DFT results

CuAu3In5Sn3 [Cm] was studied in HSE, where its energy of formation equals -0.2 eV per atom. Sc2TaNbO8 [C2] was studied in sX-LDA, where its calculated widest gap near the Fermi level equals 4.882 eV and its calculated gap between filled and empty levels equals 4.882 eV. Within revTPSS, a sheet of In2Si2P3Br3 is found to have a calculated widest gap near the Fermi level of 1.795 eV and a calculated gap between filled and empty levels of 1.795 eV. Within GGA-PBEsol, a neutral missing B atom (v_B) in Y3Ir7B2 [C2/m] (relative to the pure elements, supercell of 36 atoms) is found to have a defect formation energy of 1.7 eV. ZrSe2 [C2/m] was studied in MACE-MPA-0 (machine-learned potential), where its volume equals 22 Å³ per atom. Within TM, Ru6Al4SiGe [C2/m] (remark: doubtful: it includes the strain energy of another functional's geometry) is found to have an energy of mixing from Ru3Al2Si and Ru3Al2Ge in the Cmmm structure of 2.670 meV/atom. Within HLE16, In4GaPAs4 [Cm] is found to have a calculated band gap of 0.3 eV. Within r²SCAN+SOC, a neutral Cu-on-Al antisite defect (Cu_Al) (10-fold site) in YbCu4Al8 [Immm] (relative to the pure elements, supercell of 26 atoms) (remark: doubtful: it includes the strain energy of another functional's geometry) is found to have a defect formation energy of -0.4 eV. Within GGA-PBEsol, a Sr atom occupying a Mg lattice site (Sr_Mg) in Ba2MgIrO6 [Fm-3m] (1/4 substitution) (remark: not the ground state) is found to have a lattice constant a of 8.173 Å, a mean distance from the doped site to its 6 nearest neighbours of 2.230 Å and a change in volume per atom of 4.549 %. A neutral Sn-on-Ta antisite defect (Sn_Ta) in TaSnS2Se2 [P-3m1] (24 atoms per supercell) was studied in rev-vdW-DF2, where its density of states within about 0.4 eV of the Fermi level equals 0.274 states/eV per atom. Within MACE-MPA-0 (machine-learned potential), Ni2PdSi4 [Cm] is found to have a bulk modulus of 138 GPa. Within HSE, Ag2HgSiSe4(100) surface [I-42m] (14.6 Å thick layer) is found to have an ionization potential of 6.3 eV. Within DFT-LDA, a neutral missing Ag atom (v_Ag) in Ca2Pd3Ag [R-3m] (24 atoms per supercell) is found to have a density of states within about 0.4 eV of the Fermi level of 0.447 states/eV per atom. Within HLE17, a sheet of ZrSn2S2Se4 [Cm] (2-layer-thick film) is found to have a calculated smallest direct gap of 1.058 eV. Cs2UO4(100) surface [I4/mmm] (10.9 Å thick layer) was studied in r²SCAN, where its electron affinity equals 2.2 eV. Within HSE, the (11-20) surface of Pb4SnSeTe4 [R-3m] (9.0 Å film) is found to have a calculated band gap of 1.3 eV. Within DFT-LDA, K substituting for Hf in Hf2Ge [I4/mcm] (1 in 16) is found to have a density of states within about 0.4 eV of the Fermi level of 0.680 states/eV per atom. In2Al3Sb5 [Imm2] was studied in r²SCAN, where its energy of formation equals -0.3 eV per atom. Sr2InSn [Fm-3m] was studied in GGA-PBEsol, where its lowest optical phonon at the zone centre (negative if imaginary) equals 80.42 cm⁻¹. Within DFT-LDA, a neutral missing Sc atom (v_Sc) (14-fold site) in Mg5Sc3 [Cmmm] (32-atom host supercell, Mg-rich regime) (remark: doubtful: it includes the strain energy of another functional's geometry) is found to have a defect formation energy of 1.1 eV. Mo3CoNi2Si3 [Imm2] was studied in DFT-LDA (remark: doubtful: it includes the strain energy of another functional's geometry), where its energy of formation equals 0.0 eV per atom. K2CdSnS4 [I-4] was studied in HSE, where its volume equals 30 Å³ per atom. Ta5Rh4Pt [P4/mmm] was studied in r²SCAN+D3(BJ)+SOC, where its calculated band gap equals 0.0 eV. Within HLE17, Li substituting for Si (site 5 of 5) in SiC [P3m1] (1 in 35) is found to have a net spin moment of the cell of 3 μB and a largest spin moment on one atom of 0.427 μB. P substituting for S (site 3 of 3) in CdZn3S3Te [Cm] (1 in 12) was studied in GGA-PBEsol (remark: doubtful), where its net spin moment of the cell equals 0.111 μB and its largest spin moment on one atom equals 0.061 μB. YAu4Zn3(10-10) surface [R-3m] (6.4 Å thick layer) was studied in HSE, where its density of states within about 0.2 eV of the Fermi level equals 0.342 states/eV per atom. Within r²SCAN+SOC, Sr6Pt2Au [P-31m] is found to have a density of states within about 0.2 eV of the Fermi level of 0.488 states/eV per atom. A neutral Cu-on-vanadium antisite defect (Cu_V) in VCu5Al2 [Pmmm] (relative to the pure elements, supercell of 32 atoms) was studied in r²SCAN+rVV10, where its defect formation energy equals 0.1 eV. Ba2Ag6As5 [I4/mmm] was studied in r²SCAN+SOC, where its density of states within about 0.4 eV of the Fermi level equals 0.212 states/eV per atom. A neutral missing Se atom (v_Se) (next to 2 Hf and 1 Sn) in a sheet of HfSn2S2Se4 (relative to the pure elements, supercell of 27 atoms) was studied in r²SCAN, where its defect formation energy equals 1.9 eV. TaNb2Ge2(101) surface [P4/mbm] (9.4 Å thick layer) was studied in rev-vdW-DF2 (remark: doubtful: it includes the strain energy of another functional's geometry), where its surface energy equals 2.2 J/m². Sn6CuAg5 [R-3] was studied in PET-MAD-S 1.6 (machine-learned potential), where its shear modulus (Hill average) equals 11.66 GPa, its Young's modulus (Hill average) equals 32.97 GPa, its highest zone-centre vibration of the computed cell equals 188.1 cm⁻¹, its Poisson's ratio (Hill average) equals 0.414, its longitudinal speed of sound in a polycrystal equals 3.134 km/s and its transverse speed of sound in a polycrystal equals 1.201 km/s.